Computed values

Calculations on Zr5TiN6 [No. 47] (-3% biaxial (001) strain at constant perpendicular cell length) with rSCAN yield a density of states within about 0.4 eV of the Fermi energy of 0.320 states/eV per atom.
Calculations on Ti4Pt3PdSi8 [No. 6] with optB88-vdW yield a density of states within about 0.4 eV of the Fermi energy of 0.576 states/eV per atom.
With LAK, we obtain for Co3Pd [No. 44] (spin polarisation off) (remark: doubtful) a density of states within about 0.4 eV of the Fermi energy of 2.572 states/eV per atom.
With DFT (PBEsol), we obtain for Fe3Co2Mn7 [No. 115] a density of states within about 0.4 eV of the Fermi energy of 1.497 states/eV per atom.
With PBE+D3(BJ), we obtain for TaMo3S5Se3 [No. 6] (uniaxial strain ∥ [001]: -1.5%) a density of states within about 0.4 eV of the Fermi energy of 0.231 states/eV per atom, a total energy per atom referenced to zero strain of 1.181 meV/atom and a uniaxial stress (tension positive) of -1.133 GPa.
Calculations on WMo3N4 [P63mc] (at 7.5 GPa) with AM05 yield a density of states within about 0.4 eV of the Fermi energy of 0.388 states/eV per atom.
With DFT (r2SCAN), we obtain for Ti6CN5 [C2/m] (+1% biaxial strain in the (100) plane) a density of states within about 0.4 eV of the Fermi energy of 0.356 states/eV per atom, a total energy per atom referenced to zero strain of 3.364 meV/atom and a mean in-plane stress σ∥ (positive = tensile) of 5.811 GPa.
Calculations on Ir3O8 [No. 65] with WC yield a density of states within about 0.4 eV of the Fermi energy of 0.708 states/eV per atom.
With vdW-DF-C09, we obtain for MnRu [No. 38] a density of states within about 0.4 eV of the Fermi energy of 1.073 states/eV per atom.
Calculations on ThWB4 [No. 65] with DFT (r2SCAN) yield a density of states within about 0.4 eV of the Fermi energy of 0.296 states/eV per atom, a G_VRH of 201.9 GPa, a Hill Young's modulus EH of 471.1 GPa, a νH of 0.167, a vL (polycrystal) of 6.720 km s⁻¹ and a polycrystalline shear wave velocity of 4.250 km s⁻¹.
With DFT-LDA, we obtain for SnMoS2Se2 [No. 156] (-0.75% biaxial strain parallel to (0001)) a density of states within about 0.4 eV of the Fermi energy of 0.212 states/eV per atom.
Calculations on MoSi7C8 [No. 160] with GFN1-xTB (tight binding) yield a density of states within about 0.4 eV of the Fermi energy of 0.200 states/eV per atom.
With DFT (r2SCAN), we obtain for HfWTi2O8 [Pm] a density of states within about 0.4 eV of the Fermi energy of 0.467 states/eV per atom.
Calculations on NbPt3S4Se4 [P2/m] with rev-vdW-DF2 yield a density of states within about 0.4 eV of the Fermi energy of 0.340 states/eV per atom.
With DFT (PBEsol), we obtain for ordered Pt2Ge0.25Si0.75 [No. 44] (at 4 gigapascals) a density of states within about 0.4 eV of the Fermi energy of 0.357 states/eV per atom.
Calculations on TiMoN2 [No. 174] (uniaxial strain ∥ [1-100]: -1%) with rev-vdW-DF2 yield a density of states within about 0.4 eV of the Fermi energy of 0.182 states/eV per atom.